Simulation summary

PET-OMAD-S (machine-learned potential) predicts that Au3BaSi in R3m has a cell volume per atom of 22.6 Å^3/atom. optB88-vdW predicts that the (010) surface of CrCo5 in Cm (6.2 Å film) (remark: doubtful: the cells may be in different spin or electronic states, so their differences needn't come from the stated change) has a spin polarization ratio near the Fermi energy of -30.71 % and a highest spin moment of any atom of 1.718 Bohr magnetons. DFT-PBEsol predicts that a substitutional palladium impurity at the silver site in Al4Ag in I4/mmm (1 in 5) (remark: doubtful) has a near-Fermi-level density of states (DOS, window half-width ≈ 0.4 eV) of 0.326 states/eV per atom. DFT-HSE06 gives Hg3BeTeS3 in R3m a theoretical energy band gap of 1.28 eV.